First-principles data

ωB97X-D3(BJ) predicts that the homogeneous gas reaction in which ZrCl4 and BH3 swap ligands to yield ZrHCl3 and BH2Cl has a Zr-H distance (new bond in the first product) of 1.82 Å, a Zr-H Mayer bond order (new bond in the first product) of 0.98 and a Hirshfeld charge on the Zr in the first product of 0.64 e.
PBE0-D3(BJ) gives gaseous ZrH(NMe2)3 a Zr-H distance (centre to ligand) of 1.895 Å, a Zr-N distance (centre to ligand) of 2.027 Å, an intrinsic atomic orbital charge on the central Zr of 1.26 e and a Bader charge on the central Zr of 2.29 e.
ωB97X-D3(BJ) predicts that gaseous ZrHF2⁺ (singlet, cation of: difluorohydridozirconium) has a Zr-H distance of 1.791 Å, a Zr-F distance (center to ligand) of 1.833 Å, a F-Zr-F angle of 110 degrees and a F-Zr-H angle of 105 degrees.
ωB97X-D3(BJ) gives gaseous ZrHCl3⁻ (doublet, anion of: trichlorohydridozirconium) a Zr-H distance of 1.882 Å, a shortest Zr-Cl distance (center to ligand) of 2.427 Å, a longest Zr-Cl distance (center to ligand) of 2.439 Å, a smallest Cl-Zr-Cl angle of 105 degrees, a largest Cl-Zr-Cl angle of 131 degrees and a smallest Cl-Zr-H angle of 97 degrees.
ωB97X-D3(BJ) gives gaseous ZrH3(SH)⁻ (doublet, anion of: trihydrido(sulfanyl)zirconium) a Zr-H distance (center to ligand) of 1.932 Å, a Zr-S distance of 2.494 Å, a smallest H-Zr-H angle of 104 degrees, a largest H-Zr-H angle of 117 degrees, a smallest H-Zr-S angle of 106 degrees and a largest H-Zr-S angle of 120 degrees.
ωB97X-D3(BJ) predicts that gaseous ZrH2F⁻ (triplet, anion of: fluorodihydridozirconium) (remark: a ground state's spin is unsure) has a Zr-H distance (center to ligand) of 1.970 Å, a Zr-F distance of 1.973 Å, a smallest F-Zr-H angle of 121 degrees, a largest F-Zr-H angle of 122 degrees and a H-Zr-H angle of 113 degrees.
ωB97X-D3(BJ) predicts that gaseous ZrHF2 (name: difluorohydridozirconium) has a Zr-H distance of 1.875 Å, a Zr-F distance (center to ligand) of 1.910 Å, a F-Zr-F angle of 125 degrees and a F-Zr-H angle of 118 degrees.
ωB97X-D3(BJ) gives gaseous ZrHCl3 (name: trichlorohydridozirconium) a Zr-H distance of 1.822 Å, a Zr-Cl distance (center to ligand) of 2.314 Å, a Cl-Zr-Cl angle of 113 degrees, a smallest Cl-Zr-H angle of 105 degrees and a largest Cl-Zr-H angle of 106 degrees.
ωB97X-D3(BJ) gives gaseous ZrH(NHMe)3 (name: hydridotris(methylamido)zirconium) a Zr-H distance (center to ligand) of 1.892 Å, a Zr-N distance (center to ligand) of 2.027 Å, a H-Zr-N angle of 106 degrees and a N-Zr-N angle of 113 degrees.
PBE0-D3(BJ) predicts that gaseous ZrH3 has a Zr-H distance (centre to ligand) of 1.856 Å, an intrinsic atomic orbital charge on the central Zr of 1.02 e and a Bader charge on the central Zr of 1.71 e.
ωB97X-D3(BJ) predicts that gaseous ZrHCl2⁺ (singlet, cation of: dichlorohydridozirconium) has a Zr-H distance of 1.784 Å, a Zr-Cl distance (center to ligand) of 2.237 Å, a Cl-Zr-Cl angle of 109 degrees and a Cl-Zr-H angle of 101 degrees.
ωB97X-D3(BJ) predicts that gaseous ZrH2Cl⁺ (singlet, cation of: chlorodihydridozirconium) has a Zr-H distance (center to ligand) of 1.786 Å, a Zr-Cl distance of 2.223 Å, a Cl-Zr-H angle of 101 degrees and a H-Zr-H angle of 107 degrees.